First-principles data

Crystal; Space group; expt.; Functional; Remark; Result
KNaPrTaO5; P4/nmm, No. 129; -; r²SCAN; -; "electronic contribution to the dielectric constant 3.27; phonon contribution to the static permittivity 8.93; optical refractive index 1.81; refractive index anisotropy (Δn) 0.053; below-bandgap Fresnel reflectance 0.083; clamped-ion polarisability 14.1 Å³ per formula unit"
HfRhBi; F-43m; -; HSE06; -; "electronic contribution to the dielectric constant 16.9; optical refractive index 4.11; refractive index anisotropy (Δn) 0.000; below-bandgap Fresnel reflectance 0.370; clamped-ion polarisability 13.0 Å³ per formula unit"
Cs2CrF6; Fm-3m, No. 225; -; HSE06; -; "electronic contribution to the dielectric constant 2.15; optical refractive index 1.47; refractive index anisotropy (Δn) 0.000; below-bandgap Fresnel reflectance 0.036; clamped-ion polarisability 11.9 Å³ per formula unit"
K3CoF6; C2/m, No. 12; -; r²SCAN+U and HSE06; -; "electronic contribution to the dielectric constant 2.07; phonon contribution to the static permittivity 5.06; optical refractive index 1.44; refractive index anisotropy (Δn) 0.008; below-bandgap Fresnel reflectance 0.032; clamped-ion polarisability 10.2 Å³ per formula unit"
CsAuSe3; C2/c; -; HSE06; -; "electronic contribution to the dielectric constant 6.10; optical refractive index 2.47; refractive index anisotropy (Δn) 0.407; below-bandgap Fresnel reflectance 0.179; clamped-ion polarisability 23.3 Å³ per formula unit"
Sr2ZnIrO6; P-1; -; HSE06; -; "electronic contribution to the dielectric constant 5.59; optical refractive index 2.36; refractive index anisotropy (Δn) 0.020; below-bandgap Fresnel reflectance 0.164; clamped-ion polarisability 17.8 Å³ per formula unit"
NiAs2O6; P-31m, No. 162; -; HSE06; -; "electronic contribution to the dielectric constant 3.84; optical refractive index 1.96; refractive index anisotropy (Δn) 0.141; below-bandgap Fresnel reflectance 0.105; clamped-ion polarisability 10.2 Å³ per formula unit"
Sc3TaO7; C2221, No. 20; -; HSE06; -; "electronic contribution to the dielectric constant 4.31; optical refractive index 2.08; refractive index anisotropy (Δn) 0.065; below-bandgap Fresnel reflectance 0.122; clamped-ion polarisability 16.1 Å³ per formula unit"
HfTi2O6; C2/m, No. 12; -; r²SCAN; has imaginary modes; "electronic contribution to the dielectric constant 5.36; optical refractive index 2.31; refractive index anisotropy (Δn) 0.151; below-bandgap Fresnel reflectance 0.157; clamped-ion polarisability 14.6 Å³ per formula unit; highest polar LO phonon frequency 875 cm-1"
LiCuO2; C2/m, No. 12; -; r²SCAN; -; "electronic contribution to the dielectric constant 6.51; phonon contribution to the static permittivity 6.97; optical refractive index 2.55; refractive index anisotropy (Δn) 1.362; below-bandgap Fresnel reflectance 0.191; clamped-ion polarisability 5.75 Å³ per formula unit"
tausonite (SrTiO3); -; "electronic permittivity 5.2 (perovskite), refractive index 2.41 (cubic, 298 K); SrTiO3 (phase not stated): size of the birefringence 0.0024 (single crystal, fully 18O-substituted, approximate low-temperature maximum, under 1.40 kV/cm along [110], rotating analyzer)"; HSE06; -; "electronic contribution to the dielectric constant 5.08; optical refractive index 2.25; refractive index anisotropy (Δn) 0.000; below-bandgap Fresnel reflectance 0.148; clamped-ion polarisability 8.20 Å³ per formula unit"
Sr4Al6CrO16; I-4m2, No. 119; -; HSE06; -; "electronic contribution to the dielectric constant 2.56; optical refractive index 1.60; refractive index anisotropy (Δn) 0.006; below-bandgap Fresnel reflectance 0.053; clamped-ion polarisability 34.5 Å³ per formula unit"
Sn(NH2)2F2; C2/m, No. 12; -; r²SCAN and r²SCAN+rVV10; -; "electronic contribution to the dielectric constant 2.76; phonon contribution to the static permittivity 3.37; optical refractive index 1.66; refractive index anisotropy (Δn) 0.178; below-bandgap Fresnel reflectance 0.062; clamped-ion polarisability 7.30 Å³ per formula unit"
SrSn(SO4)2; P-3; -; HSE06; -; "electronic contribution to the dielectric constant 2.81; optical refractive index 1.68; refractive index anisotropy (Δn) 0.031; below-bandgap Fresnel reflectance 0.064; clamped-ion polarisability 16.7 Å³ per formula unit"
Sr5P4; Cmce, No. 64; -; HSE06; -; "electronic contribution to the dielectric constant 7.07; optical refractive index 2.66; refractive index anisotropy (Δn) 0.027; below-bandgap Fresnel reflectance 0.205; clamped-ion polarisability 39.6 Å³ per formula unit"
Ba3Bi2TeO9; P-3c1, No. 165; -; HSE06; -; "electronic contribution to the dielectric constant 4.74; optical refractive index 2.18; refractive index anisotropy (Δn) 0.061; below-bandgap Fresnel reflectance 0.137; clamped-ion polarisability 32.8 Å³ per formula unit"
Fe2Ti2O7; C2/m; -; r²SCAN+U and HSE06; -; "electronic contribution to the dielectric constant 4.75; phonon contribution to the static permittivity 15.0; optical refractive index 2.18; refractive index anisotropy (Δn) 0.130; below-bandgap Fresnel reflectance 0.138; clamped-ion polarisability 17.9 Å³ per formula unit"
BaHfGeO5; C2/c, No. 15; -; HSE06; -; "electronic contribution to the dielectric constant 3.44; optical refractive index 1.85; refractive index anisotropy (Δn) 0.053; below-bandgap Fresnel reflectance 0.090; clamped-ion polarisability 12.7 Å³ per formula unit"
CdPt3O6; Cmmm, No. 65; -; r²SCAN; -; "electronic contribution to the dielectric constant 11.3; phonon contribution to the static permittivity 3.64; optical refractive index 3.36; refractive index anisotropy (Δn) 0.735; below-bandgap Fresnel reflectance 0.293; clamped-ion polarisability 21.7 Å³ per formula unit"
perovskite SrHfS3; Pnma, No. 62; -; HSE06; -; "electronic contribution to the dielectric constant 6.80; optical refractive index 2.61; refractive index anisotropy (Δn) 0.059; below-bandgap Fresnel reflectance 0.199; clamped-ion polarisability 18.3 Å³ per formula unit"
La2NiO4; I4/mmm; -; HSE06; -; "electronic contribution to the dielectric constant 4.67; optical refractive index 2.16; refractive index anisotropy (Δn) 0.100; below-bandgap Fresnel reflectance 0.135; clamped-ion polarisability 12.4 Å³ per formula unit"
Ba2ZnGe2OS6; P-421m, No. 113; -; HSE06; -; "electronic contribution to the dielectric constant 4.26; optical refractive index 2.06; refractive index anisotropy (Δn) 0.043; below-bandgap Fresnel reflectance 0.120; clamped-ion polarisability 37.4 Å³ per formula unit"
Ca5SnTe6; C2/m, No. 12; -; HSE06; -; "electronic contribution to the dielectric constant 7.08; optical refractive index 2.66; refractive index anisotropy (Δn) 0.008; below-bandgap Fresnel reflectance 0.206; clamped-ion polarisability 61.6 Å³ per formula unit"
beta-KBiP2Se6; -; -; HSE06; -; "electronic contribution to the dielectric constant 7.08; optical refractive index 2.66; refractive index anisotropy (Δn) 0.229; below-bandgap Fresnel reflectance 0.206; clamped-ion polarisability 43.2 Å³ per formula unit"
BaSrMgP2; Cmc21, No. 36; -; HSE06; -; "electronic contribution to the dielectric constant 7.15; optical refractive index 2.67; refractive index anisotropy (Δn) 0.069; below-bandgap Fresnel reflectance 0.208; clamped-ion polarisability 22.7 Å³ per formula unit"
ferrous pseudobrookite (FeTi2O5); -; -; r²SCAN+U and HSE06; -; "electronic contribution to the dielectric constant 5.06; phonon contribution to the static permittivity 17.8; optical refractive index 2.25; refractive index anisotropy (Δn) 0.100; below-bandgap Fresnel reflectance 0.148; clamped-ion polarisability 12.8 Å³ per formula unit"
CsP4N7; Pnma, No. 62; -; HSE06; -; "electronic contribution to the dielectric constant 3.98; optical refractive index 1.99; refractive index anisotropy (Δn) 0.028; below-bandgap Fresnel reflectance 0.110; clamped-ion polarisability 17.5 Å³ per formula unit"
ZnHfN2; I-42d, No. 122; -; HSE06; -; "electronic contribution to the dielectric constant 5.82; optical refractive index 2.41; refractive index anisotropy (Δn) 0.055; below-bandgap Fresnel reflectance 0.171; clamped-ion polarisability 7.91 Å³ per formula unit"
LiMoO2; R-3m, No. 166; -; HSE06; -; "electronic contribution to the dielectric constant 5.81; optical refractive index 2.41; refractive index anisotropy (Δn) 0.784; below-bandgap Fresnel reflectance 0.171; clamped-ion polarisability 5.97 Å³ per formula unit"
SrAgF5; C2/c, No. 15; -; HSE06; -; "electronic contribution to the dielectric constant 3.42; optical refractive index 1.85; refractive index anisotropy (Δn) 0.465; below-bandgap Fresnel reflectance 0.089; clamped-ion polarisability 13.0 Å³ per formula unit"
AlN; Fm-3m; "AlN (P63mc): electronic permittivity 4.6; AlN (wurtzite, P63mc): refractive index 2.2 (300 K)"; r²SCAN; -; "electronic contribution to the dielectric constant 4.75; phonon contribution to the static permittivity 13.1; optical refractive index 2.18; refractive index anisotropy (Δn) 0.000; below-bandgap Fresnel reflectance 0.138; clamped-ion polarisability 2.18 Å³ per formula unit"
LaCr3(BO3)4; R32, No. 155; -; r²SCAN+U and HSE06; -; "electronic contribution to the dielectric constant 3.74; phonon contribution to the static permittivity 9.67; optical refractive index 1.93; refractive index anisotropy (Δn) 0.094; below-bandgap Fresnel reflectance 0.101; clamped-ion polarisability 22.8 Å³ per formula unit"